| compound | symmetry | system | theory | remark | result |
|---|---|---|---|---|---|
| alpha-gallium nitride | - | Ca–Sc defect pair (CaGa–ScGa), spin-1/2 center with charge 0 and roughly C1 symmetry | HSE06 | - | net spin on all the Ca atoms 0.04 electrons; net spin on all the Ga atoms -0.02 electrons; net spin on all the N atoms 0.98 electrons; net spin on all the Sc atoms 0.00 electrons |
| β-gallium oxide | - | Ca–vacancy defect pair (CaGa–VGa), -1 charge state, spin-1/2, at Ga sites with 4 and 6 O neighbors at average distances of 1.84 and 2.00 Å respectively, near-C1 symmetry | HSE06 | - | net spin on all the Ca atoms 0.00 electrons; net spin on all the Ga atoms 0.00 electrons; net spin on all the O atoms 1.00 electrons |
| monoclinic hafnium oxide | P2_1/c | Ca–Si defect pair (CaHf–SiHf), spin-1/2 center with charge -1 and roughly C1 symmetry | r2SCAN on HSE06 geometries | this charge is never the stable one | net spin on all the Ca atoms 0.00 electrons; net spin on all the Hf atoms -0.02 electrons; net spin on all the O atoms 1.02 electrons; net spin on all the Si atoms 0.00 electrons |